DFT results

[HSE] 4H-SiC, Si antisite on the C site neighboring interstitial C, 4H polytype, charge +1, spin 1/2, on the quasi-cubic site of C, about Cs symmetry, nucleus: Si with 4 C at 1.80 to 1.89 Å, 1.8 Å from the atom with the most spin (remark: this charge is never the stable one): ∫(ρ↑ − ρ↓) dV over the atom's Voronoi cell = 0.001 electrons, l = 0 projected spin population in the atom's PAW sphere = -0.003 electrons, p-orbital spin population in the atom's PAW sphere = -0.008 electrons, d-projected spin magnetization within the atom's PAW sphere = 0.006 electrons
[r2SCAN on HSE06 geometries] zircon-type HfSiO4, Sn substituting for Hf, charge -1, spin 1/2, about D2d symmetry, nucleus: Hf with 8 O at 2.08 to 2.27 Å, 6.59 Å from the atom with the most spin, mean of 4 alike (remark: this charge is never the stable one): ∫(ρ↑ − ρ↓) dV over the atom's Voronoi cell = 0.002 electrons
[PBEsol on HSE06 geometries] α-quartz SiO2 in P3221, #154, Ge substituting for Si neighboring Sn substituting for Si, charge -1, spin 1/2, about C1 symmetry, nucleus: Sn with 4 O at 1.97 to 2.08 Å, part of the defect and with the most spin (remark: a lower, rearranged state exists): ∫(ρ↑ − ρ↓) dV over the atom's Voronoi cell = 0.371 electrons
[PBEsol on HSE06 geometries] wurtzite AlN in P63mc, #186, Cd substituting for Al, charge 0, spin 1/2, about C3v symmetry, nucleus: Cd with 4 N at 2.12 to 2.26 Å, part of the defect, 2.26 Å from the atom with the most spin: ∫(ρ↑ − ρ↓) dV over the atom's Voronoi cell = 0.062 electrons
[DD-PBE0 on HSE06 geometries] Ge-I, Ti at an interstitial site, at the measured lattice, charge +2, spin 1, about C3v symmetry, nucleus: Ge with 4 Ge at 2.44 to 2.45 Å, 6.19 Å from the atom with the most spin, mean of 6 alike: ∫(ρ↑ − ρ↓) dV over the atom's Voronoi cell = 0.004 electrons
[PBEsol on HSE06 geometries] 3C-GaP, P antisite on the Ga site, charge +1, spin 1/2, about C3v symmetry, nucleus: Ga with 4 P at 2.35 to 2.43 Å, 4.57 Å from the atom with the most spin, mean of 6 alike: ∫(ρ↑ − ρ↓) dV over the atom's Voronoi cell = 0.002 electrons
[r2SCAN on HSE06 geometries] monoclinic HfO2 in P21/c, Sr on Hf's site next to Ti on Hf's site, charge -1, spin 1/2, about C1 symmetry, nucleus: Ti with 6 O at 1.84 to 2.17 Å, part of the defect, 2.85 Å from the atom with the most spin (remark: this charge is never the stable one): ∫(ρ↑ − ρ↓) dV over the atom's Voronoi cell = -0.015 electrons
[r2SCAN on HSE06 geometries] alpha-Al2O3 in R-3c, La on Al's site next to Y on Al's site, charge +2, spin 1, about C1 symmetry, nucleus: La with 10 O at 2.14 to 2.97 Å, part of the defect, 4.21 Å from the atom with the most spin: ∫(ρ↑ − ρ↓) dV over the atom's Voronoi cell = 0.054 electrons